{"compound": "L12 MnPt3", "space_group": "Pm-3m, #221", "system": "neutral Pt vacancy defect (Vac_Pt), periodic cell with 32 atoms", "method": "r2SCAN+rVV10", "density of states within about 0.4 eV of the Fermi level [states/eV per atom]": 0.731, "spin polarisation near the Fermi level [%]": 11.17, "largest spin moment on one atom [μB]": 4.110}
{"compound": "MnFe2Co6Si3", "space_group": "I4/mmm", "system": "neutral Co vacancy (next to 4 Fe and 4 Si), 24-atom cell", "method": "DFT-PBE", "remark": "doubtful", "density of states within about 0.4 eV of the Fermi level [states/eV per atom]": 0.497, "spin polarisation near the Fermi level [%]": -3.80}
{"compound": "ordered Ti2Ga0.5Al0.5C", "space_group": "P-6m2, #187", "system": "neutral Ga vacancy defect (Vac_Ga), periodic cell with 32 atoms", "method": "PW91", "density of states within about 0.4 eV of the Fermi level [states/eV per atom]": 0.486}
{"compound": "R8 germanium", "space_group": "R-3, #148", "system": "neutral native Ge interstitial (Ge_i), periodic cell with 32 atoms", "method": "DFT (LDA)", "density of states within about 0.4 eV of the Fermi level [states/eV per atom]": 0.269}
{"compound": "Nb3W3C5", "space_group": "Cm, #8", "method": "DFT-r2SCAN", "density of states within about 0.4 eV of the Fermi level [states/eV per atom]": 0.387}
{"compound": "Ta2NbRu3", "space_group": "P4/mmm, #123", "system": "neutral Ta-on-Nb antisite (Ta_Nb), periodic cell with 24 atoms", "method": "DFT-PBEsol", "density of states within about 0.4 eV of the Fermi level [states/eV per atom]": 0.853}
{"compound": "ordered Ge0.125Si0.875", "space_group": "R3, #146", "system": "As incorporated on the Si sublattice (As_Si) (site 1 of 3), biaxially strained by -1.5% in the (0001) plane ({111} in cubic notation), substituted fraction 1/28", "method": "DFT (LDA)", "density of states within about 0.4 eV of the Fermi level [states/eV per atom]": 0.195}
{"compound": "LaNdH6", "space_group": "R-3m", "system": "Sr substituting for Nd, 1 in 4", "method": "DFT (LDA)", "density of states within about 0.4 eV of the Fermi level [states/eV per atom]": 0.626, "spin polarisation near the Fermi level [%]": 94.34, "net spin moment of the cell [μB]": 8.952, "largest spin moment on one atom [μB]": 2.861}
{"compound": "SnCuPF", "space_group": "P4/mmm", "system": "neutral Sn-on-Cu antisite, 32-atom cell", "method": "DFT-r2SCAN", "density of states within about 0.4 eV of the Fermi level [states/eV per atom]": 0.200}
{"compound": "ordered Zr5Al0.5Ga0.5Sn3", "space_group": "P-31m, #162", "method": "DFT (LDA)", "density of states within about 0.4 eV of the Fermi level [states/eV per atom]": 0.585, "energy of mixing from Zr5AlSn3 and Zr5GaSn3 in the P63/mcm structure [meV/atom]": 0.643}
{"compound": "NbMoSe4", "space_group": "P-6m2, #187", "system": "Bi incorporated on the Mo sublattice (Bi_Mo), 1 of 4 replaced", "method": "DFT (LDA)", "density of states within about 0.4 eV of the Fermi level [states/eV per atom]": 0.623}
{"compound": "AuCu2AsS4", "space_group": "P-42m, #111", "method": "DFT-PBE", "density of states within about 0.4 eV of the Fermi level [states/eV per atom]": 0.498}
{"compound": "dicopper antimonide", "space_group": "P4/nmm, #129", "system": "neutral Sb vacancy defect (Vac_Sb), periodic cell with 24 atoms", "method": "WC", "density of states within about 0.4 eV of the Fermi level [states/eV per atom]": 0.314}
{"compound": "TaWS4", "space_group": "P-6m2, #187", "system": "P incorporated on the S sublattice (P_S) (next to 3 Ta), +1% equibiaxial strain parallel to (0001), P doping level 25%", "method": "PBE+D3(BJ)", "remark": "doubtful: the average over energy may be far from the value at the Fermi level itself, and can even change the other way", "density of states within about 0.4 eV of the Fermi level [states/eV per atom]": 0.411}
{"compound": "LiMg2Pt", "space_group": "Fm-3m, #225", "system": "neutral Li vacancy defect (Vac_Li), periodic cell with 32 atoms", "method": "optB88-vdW", "density of states within about 0.4 eV of the Fermi level [states/eV per atom]": 0.332}
{"compound": "hcp titanium", "method": "DFT (LDA)", "density of states within about 0.4 eV of the Fermi level [states/eV per atom]": 1.291}
{"compound": "PtPdGeSi", "space_group": "Pmn2_1, #31", "method": "DFT-PBE", "density of states within about 0.4 eV of the Fermi level [states/eV per atom]": 0.277}
{"compound": "ordered HfTe1.5S1.5", "system": "freestanding sheet", "method": "DFT-r2SCAN", "remark": "doubtful: this method may have relaxed the cell to another structure than the given one", "density of states within about 0.4 eV of the Fermi level [states/eV per atom]": 0.086}
{"compound": "ε-ditungsten carbide", "system": "B incorporated on the C sublattice (B_C) (site 2 of 2), 1 of 9 replaced", "method": "DFT (LDA)", "density of states within about 0.4 eV of the Fermi level [states/eV per atom]": 0.537}
{"compound": "Nb2AsP", "space_group": "Imm2", "method": "DFT-r2SCAN", "remark": "doubtful: the average over energy may be far from the value at the Fermi level itself, and can even change the other way", "density of states within about 0.4 eV of the Fermi level [states/eV per atom]": 0.249}
{"compound": "Ag3Au5", "space_group": "I4/mmm, #139", "method": "DFT-PBEsol", "density of states within about 0.4 eV of the Fermi level [states/eV per atom]": 0.267}
{"compound": "LaZnSbS", "space_group": "P4/nmm, #129", "method": "DFT-PBE", "density of states within about 0.4 eV of the Fermi level [states/eV per atom]": 0.141}
{"compound": "ordered Hf0.5Zr0.25Ti0.25Se2", "space_group": "P-3m1, #164", "method": "rev-vdW-DF2", "density of states within about 0.4 eV of the Fermi level [states/eV per atom]": 0.213}
{"compound": "ordered W0.5Mo0.5Si2", "space_group": "Imma, #74", "system": "Mn incorporated on the W sublattice (Mn_W), 25% Mn-doped", "method": "DFT-PBEsol", "density of states within about 0.4 eV of the Fermi level [states/eV per atom]": 0.180}